transition-state theory with Eckart tunneling on ωB97M-V//ωB97X-D3(BJ) predicts that the gas-phase oxygen transfer OsO4 + CO → OsO3 + CO2 (remark: this method missed its lab check on rates; spin-contaminated) has a log10 of the rate constant in cm³ molecule⁻¹ s⁻¹ (100 °C, high-pressure limit) of -36.2, a log10 of the rate constant in cm³ molecule⁻¹ s⁻¹ (200 °C, high-pressure limit) of -31.2, a log10 of the rate constant in cm³ molecule⁻¹ s⁻¹ (300 °C, high-pressure limit) of -27.8 and a log10 of the rate constant in cm³ molecule⁻¹ s⁻¹ (400 °C, high-pressure limit) of -25.5.
LAK on r²SCAN geometries predicts that an In atom (neighbours O at 2.09, 2.10, 2.11, 2.17 and 2.21 Å; nearest metal Zn at 2.93 Å; 4.61 Å from the defect) at interstitial H (charge 0; as H on metal; nearest metals Zn at 1.7 Å, Zn at 1.8 Å, Zn at 2.9 Å, Zn at 3.2 Å and Zn at 3.2 Å) in a-InZnO (In:Zn = 1:5) (remark: a learned potential made the glass; the isotropic part lacks core polarization; this form is never the stable one in HSE06) has an isotropic ¹¹⁵In hyperfine coupling of -40.4 MHz, a principal ¹¹⁵In hyperfine value (smallest in size) of -36.8 MHz, a principal ¹¹⁵In hyperfine value (middle in size) of -41.8 MHz and a principal ¹¹⁵In hyperfine value (largest in size) of -42.7 MHz.